Computed values

HISS + transition-state theory with r2SCAN prefactors run on an interstitial N2 molecule in amorphous In-Ga-Zn oxide (In:Ga:Zn = 3:2:1), mean over sites beside voids (remark: a learned potential made the glass; not checked against measurements; a lower hop is often missed; one hop doesn't show how mobile it is) finished: log10 k for the minimum-barrier hop of N2 to a new site (k in s⁻¹), q = 0, at 100 °C = -10.2, log10 k for the minimum-barrier hop of N2 to a new site (k in s⁻¹), q = 0, at 250 °C = -3.8, log10 k for the minimum-barrier hop of N2 to a new site (k in s⁻¹), q = 0, at 400 °C = -0.3
PBEsol ΔSCF on r2SCAN+rVV10 geometries run on (101) face of alpha-cristobalite SiO2 carrying 4.9 hydroxyls per square nanometre as single silanols, Al atom (in a molecule with no bond to the surface; bonded to 3 H and N) of intact adsorbed AlH3(NMe3), adsorbed at a surface density of 0.61 × 10¹⁴ per cm² (remark: not checked against measurements) finished: core-level Al 2p3/2 binding-energy shift (relative to Al bonded to 3 H and N in gaseous AlH3(NMe3)) = 0.81 eV
HSE06 on r2SCAN geometries run on GaN (P6_3mc), substitutional Se on the N site at a mixed-type threading dislocation with b = a + c, b = (1/3)⟨11-23⟩, u = [0001], gliding on (1-100), lowest-energy core of those found, linear defect density 1/(10.4 Å) (remark: the same calculation in r2SCAN missed its lab check in Si; may not be converged with the cell's size) finished: dislocation binding energy of the defect with charge +1, positive if attractive = 2.65 eV
HSEsol run on zircon-type HfSiO4, Y(Hf)-Y(Hf) pair, most favourable atomic arrangement for each defect charge (remark: the pair may not be bound; not checked against measurements) finished: relaxation volume for q = -2, EF at the VBM = 17.9 Å3, relaxation volume of the defect with charge -2, electron chemical potential at the CBM = 10.7 Å3, slope of defect formation energy vs. (001) biaxial tensile strain, charge state -2, Fermi level at VBM = -360 meV/%, lowest slope of formation energy vs. tensile strain among defect orientations, uniaxial stress along [100], charge -2, Fermi level at the valence band maximum = -171 meV/%, max. dE_f/dε over orientations (uniaxial stress ∥ [100], tensile ε > 0, q = -2, EF = E_VBM) = -169 meV/%
r2SCAN run on amorphous mixed oxide of indium, gallium and zinc in the atomic proportions 1:3:6, Ga atom (bonded to 4 O at 1.83 to 1.93 Å), pristine, quenched model 5 (remark: such values missed their lab check; a learned potential made the glass; the sign means little, as η is near 1) finished: ⁷¹Ga quadrupolar coupling constant C_Q = 10.0 MHz, electric field gradient asymmetry parameter = 0.94
HSE06 run on zinc-blende SiC, B(C)-B(Si) pair, 3C polytype, charge -1, spin 1/2, about C3v symmetry, nucleus: Si with 4 C at 1.88 to 1.89 Å, 4.79 Å from the atom with the most spin, mean of 3 alike (remark: the isotropic part lacks core polarization) finished: ²⁹Si HFC Axx (principal value of smallest magnitude) = -0.67 MHz, intermediate-magnitude principal value of the ²⁹Si hyperfine tensor = -0.78 MHz, largest-magnitude principal value of the ²⁹Si hyperfine tensor = -2.44 MHz
DD-r2SCAN run on corundum (Al2O3), Nb(Al) center, spin-polarized, total moment 1 μB at charge state +1 and 2 μB at charge state 0 finished: trap level Et − Ev (+/0) = 5.61 eV, trap depth Ec − Et (+/0) = 4.54 eV
r2SCAN run on HfZrO4 (Pc), Ta on Hf's site next to interstitial H, net spin 0 μB at charge +2 and 1 μB at charge +1 (remark: one charge is never the lowest (negative U); the pair isn't bound at some charges) finished: ΔQ (+2/+1) = 1.51 amu^½ Å, max. atomic displacement, +2/+1 = 0.11 angstrom
r2SCAN run on N_O near the a-Al2O3/a-InGaZnO4 interface, within non-crystalline InGaZnO4, 2.5 Å from interface no. 1 (remark: one site in one model; the glass itself may hold the carrier; includes a wider rearrangement of the stack; the same calculation in HSE06 missed its lab check) finished: +5/-1 trap level above the valence band edge of amorphous InGaZnO4 = 1.20 eV
PBEsol + spin-orbit coupling + Landauer transport run on Al-decorated Σ9 (114)[1-10] symmetric tilt grain boundary in bcc W, substitutional solute on the W site, 2.35 atoms nm⁻² (remark: the same calculation in r2SCAN missed its lab check on pure metals' clean boundaries; the functionals differ widely on the added resistance; may not be converged) finished: excess specific resistance relative to the clean boundary = 0.040 fΩ m², Sharvin-corrected specific resistance = 1.63 fΩ m², average reflection probability R = 56.9 %, area-normalized Landauer conductance = 0.3481 ×10¹⁵ S/m²
rev-vdW-DF2 run on conversion of adsorbed Ru(acac)2(CO)2 into adsorbed Ru(CH3C(O)CHC(CH2)O)(acac)(CO)2 plus adsorbed H on Ru(10-15) covered beforehand with 5.9 O per nm², 1.69 nm² cell, acac: acetylacetonate (remark: this method missed its lab check on clean surfaces' barriers; the layer rearranges into a higher form than its reference, and a lower one may exist; the search may have missed a lower arrangement of the layer) finished: energy barrier for the surface reaction from the adsorbed initial state = 1.03 eV, transition-state energy referenced to the vapor-phase reactant = -0.96 eV
LAK on r2SCAN geometries run on amorphous In-Zn-O with In:Zn = 2:1, Zn atom (bonded to 4 O; 3.10 Å from the defect) at two interstitial H from a split H2 (charge 0; as one H on metal and a hydroxyl; the metals nearest to either H are Zn at 1.6 Å, Zn at 1.7 Å, In at 2.6 Å, Zn at 2.6 Å and In at 2.6 Å) (remark: such values missed their lab check; a learned potential made the glass; the sign means little, as η is near 1) finished: electric quadrupole interaction constant C_Q(⁶⁷Zn) = -10.6 MHz